Calculated properties

Compound; Symmetry; System; expt.; Functional; Remark; Result
GeO2; No. 33; -; GeO2 (rutile, P42/mnm): optical gap = 5.35 eV (direct-allowed transition); DSH; -; theoretical E_g 8.3 eV
Sc2MnAuC; No. 123; -; -; r²SCAN; not the ground state; "a 4.537 Å; c lattice constant 3.923 Å; theoretical density 7.276 g/cm3; mean NN distance 2.292 Å; minimum first-shell distance around C 1.962 Å; distance from C to its farthest first-shell neighbor 1.962 Å"
Rb2SeCl4IBr; I4mm; -; -; r²SCAN; doubtful: the cell and its end members may not have kept one structure; alloy formation enthalpy from the I4/mmm parent compounds Rb2SeCl4Br2 and Rb2SeCl4I2 4.611 meV atom⁻¹
V2In; No. 139; uniaxial [001] strain of +1.5%; -; r2SCAN+rVV10; -; "average DOS within approximately ±0.2 eV of the Fermi level 0.629 states/eV per atom; avg. Fermi velocity v_F 3.847 10⁵ m/s; direction-averaged Drude plasma frequency 4.203 eV; bare in-plane plasma frequency ω_p,ab 4.943 eV; (ρλ)_avg over directions 12.23 10⁻¹⁶ Ω m²; (ρλ)_ab 8.833 10⁻¹⁶ Ω m²"
Hf3TiPd2; No. 99; biaxially strained by -0.8% in the (001) plane; -; GGA-PBEsol; -; min. optical phonon freq. at Γ (imag. as negative) 66.54 1/cm
ZrS2; No. 166; biaxially strained by +1% in the (0001) plane; -; GW (G0W0@r2SCAN); -; theoretical minimum direct band gap 2.504 eV
CaFe2As2; P-3m1; -; -; r2SCAN+SOC; not the ground state; net spin moment 1.2 Bohr magnetons per atom
FeAu3; No. 139; -; -; r²SCAN; -; V/N 16 Å³ per atom
K4SeSO6; P3m1; -3% biaxial strain in the (0001) plane; -; r2SCAN+D3(BJ); -; static ε_r 7
Pb3SnO6; R-3; +1% uniaxial strain along [11-20]; -; MACE-MPA-0+D3(BJ) (machine-learned potential); -; V/N 15 Å³ per atom
Mo3As; No. 223; constrained to the Nb3As lattice; -; HISS; -; theoretical E_g 0.0 eV
NiCN2; No. 166; biaxially strained by -3% in the (0001) plane; -; r2SCAN+rVV10; -; "maximum atom-resolved spin moment 1.478 μ_B; strain energy E_s 12.06 meV atom⁻¹; direction-averaged in-plane stress σ_ip (positive for tension) -6.931 GPa"
Hf2TaTi3N6; No. 155; -; -; r²SCAN; -; formation energy per atom -1.7 eV/atom
Ti3ZnAl2; No. 65; -; -; TM; -; average DOS within approximately ±0.2 eV of the Fermi level 0.928 states/eV per atom
TiPdAu2; No. 59; -; -; MACE-MPA-0 (machine-learned potential); -; compression modulus 163 GPa
LaSc2AlN4; No. 47; constrained to the YSc2AlN4 lattice; -; GGA-PBEsol; without LO-TO splitting; highest phonon wavenumber at q = 0 (without LO–TO splitting) 664 1/cm
wurtzite GaP; -; at p = 1 GPa; GaP (F-43m) at ambient pressure: electronic permittivity = 9.1 (optical dielectric constant), refractive index = 3.2 (optical region); GGA-PBEsol; -; "min. optical phonon freq. at Γ (imag. as negative) 72.32 1/cm; ε_∞ (isotropic average) 10.30; direction-averaged n(0) 3.210"
CdCoNiPb; No. 216; -; -; LDA; -; "average DOS within approximately ±0.2 eV of the Fermi level 0.921 states/eV per atom; avg. Fermi velocity v_F 3.464 10⁵ m/s; spin polarisation of the electronic states near the Fermi level -10.53 %; maximum atom-resolved spin moment 0.176 μ_B"
Ta6C5; No. 12; -; -; r²SCAN; -; V/N 12 Å³ per atom
Al3GaP2As2; Amm2; +0.8% uniaxial strain along [100]; -; r2SCAN-L; -; "strain energy E_s 1.663 meV atom⁻¹; axial stress under uniaxial loading (tensile positive) 0.875 GPa"
MnGe4; Im-3m; -; -; r²SCAN; -; "theoretical density 6.125 g/cm3; mean NN distance 2.478 Å; a 5.722 Å; mean bond length between the Ge site and its 2 nearest neighbours 2.478 Å"
TaRhCo; P63/mmc; +3% biaxial strain in the (0001) plane, other dimensions held; -; WC; -; average DOS within approximately ±0.2 eV of the Fermi level 1.021 states/eV per atom
KAgTiF6; No. 149; -; -; GGA-PBEsol; without LO-TO splitting; highest phonon wavenumber at q = 0 (without LO–TO splitting) 575 1/cm
LiNbS3; No. 38; -; -; PET-OMAD-S (machine-learned potential); -; V/N 23 Å³ per atom
K2ThSnS4; No. 10; -; -; r²SCAN; -; min. optical phonon freq. at Γ (imag. as negative) 20.73 1/cm
Sr5Mg; No. 155; -; -; MACE-MPA-0 (machine-learned potential); -; V/N 49 Å³ per atom
stannite Ag2CdSnSe4; -; biaxially strained by +3% in the (110) plane; unstrained Ag2CdSnSe4 (orthorhombic, Cmc21): density = 5.821 g/cm³ (calculated from X-ray lattice parameters); r²SCAN; -; "a 6.014 Å; c lattice constant 12.80 Å; theoretical density 5.482 g/cm3; mean NN distance 2.616 Å; minimum first-shell distance around Cd 2.680 Å; distance from Cd to its farthest first-shell neighbor 2.726 Å"
La3Y3MgIn2Al3; No. 44; -; -; r2SCAN+SOC; -; "average DOS within approximately ±0.4 eV of the Fermi level 0.515 states/eV per atom; alloy formation enthalpy from the F-43m parent compounds LaYInAl and LaYMgAl -5.517 meV atom⁻¹"
Sb3O4I; P4/mmm; -; -; r2SCANh; -; theoretical minimum direct band gap 2.124 eV
Sc2SiGeSe6; No. 146; biaxially strained by -1.5% in the (0001) plane; -; r2SCAN+D3(BJ); -; strain component in the direction normal to (0001) 0.919 %
Sc2CuAgSe4; No. 8; -; -; SevenNet-l3i5+D3(BJ) (machine-learned potential); -; V/N 21 Å³ per atom
Cs3H2F; No. 71; -; -; GGA-PBEsol; -; static ε_r 10